Calculated properties

| compound | symmetry | expt. | functional | result |
|---|---|---|---|---|
| LaNiSnH | Pnma | - | r²SCAN+rVV10 | density ρ 7.60 g cm⁻³; energy above the convex hull of competing phases 1 meV atom⁻¹; E_coh 4.40 eV per atom; DOS at the Fermi level 0.41 per eV per atom |
| KNO2 | Imm2 | KNO2 (phase not stated): density 1.9 g/cm³ (293 K) | r2SCAN meta-GGA | density ρ 1.92 g cm⁻³; energy above the convex hull of competing phases 17 meV atom⁻¹; E_coh 3.81 eV per atom |
| TlBiO2 | C2/c | - | r²SCAN+rVV10 | density ρ 9.05 g cm⁻³; E_coh 3.73 eV per atom |
| BiHgO2Cl | C2/c | - | r²SCAN+rVV10 | density ρ 8.24 g cm⁻³; energy above the convex hull of competing phases 46 meV atom⁻¹; E_coh 3.10 eV per atom |
| Ni2IrZn2 | C2/m, #12 | - | r2SCAN meta-GGA | density ρ 11.86 g cm⁻³; energy above the convex hull of competing phases 57 meV atom⁻¹; E_coh 4.00 eV per atom; DOS at the Fermi level 0.60 per eV per atom |
| Ba2Rh3In | Cm, #8 | - | r2SCAN meta-GGA | density ρ 7.39 g cm⁻³; energy above the convex hull of competing phases 30 meV atom⁻¹; E_coh 4.11 eV per atom; DOS at the Fermi level 0.46 per eV per atom |
| C15 Laves phase BaPd2 | Fd-3m, #227 | - | r²SCAN+rVV10 | density ρ 9.23 g cm⁻³; energy above the convex hull of competing phases -90 meV atom⁻¹; E_coh 4.36 eV per atom; DOS at the Fermi level 0.17 per eV per atom |
| CsRb2BN2 | Cmcm, #63 | - | r²SCAN+rVV10 | density ρ 4.10 g cm⁻³; E_coh 3.61 eV per atom |
| Hf5Ir2Pt9 | C2/m, #12 | - | r2SCAN meta-GGA | density ρ 19.28 g cm⁻³; energy above the convex hull of competing phases 99 meV atom⁻¹; E_coh 7.12 eV per atom; DOS at the Fermi level 0.40 per eV per atom |
| Zr5Ir3Si | P63/mcm | - | r2SCAN meta-GGA | density ρ 10.47 g cm⁻³; energy above the convex hull of competing phases 179 meV atom⁻¹; E_coh 6.80 eV per atom; DOS at the Fermi level 0.83 per eV per atom |
| CaGeSi3O9 | P-6c2, #188 | - | r2SCAN meta-GGA | density ρ 3.35 g cm⁻³; energy above the convex hull of competing phases 53 meV atom⁻¹; E_coh 6.06 eV per atom |
| Li2PbZnO4 | I-4, #82 | - | r²SCAN+rVV10 | density ρ 6.01 g cm⁻³; E_coh 4.02 eV per atom |